Crystal & Symmetry & Case & Theory & E_vac − E_CBM [eV] \\
\hline
hafnium oxide & - & (100) film, with a thickness of about 7 Å & revPBE & 2.08 \\
Mo1 Te4 W1 & Pmma, no. 51 & sheet, layer number N = 1 & rev-vdW-DF2 & 3.89 \\
F2 N2 Si1 Zr1 & - & (010) film, roughly 7 angstroms thick, using the ordered phase's crystallographic axes, outermost fluorine atoms replaced by bromine & LDA & 3.07 \\
orthorhombic lead fluoride & - & (010) facet, 7.8 Å thin film & rVV10 & 2.63 \\